Computed values

| crystal | symmetry | system | functional | result |
|---|---|---|---|---|
| calcium scandium tantalum oxide Ca2ScTaO6 | Fm-3m | - | rSCAN | mean atomic volume 13 Å³/atom |
| MnNiN2 | I-42d | - | r2SCAN | DOS within ~0.4 eV of E_F 0.686 states/eV per atom |
| TaNb5Mo6 | C2/m | - | HSE06 | DOS within ~0.4 eV of E_F 0.602 states/eV per atom |
| Y-Sc-Ag compound Y4ScAg5 | P4/mmm | (101) slab, film thickness 10.3 Å | r2SCAN+rVV10 | work function Φ 3.6 eV |